Computed values

## 4H-SiC (space group P63mc), vanadium (V, which isn't a vacancy) on Si's site next to interstitial C, 4H polytype, charge -1, C3v symmetry, atom: the defect's C, with 1 C and 1 V as neighbours
r²SCAN results
bond angle C-C-V: 180 degrees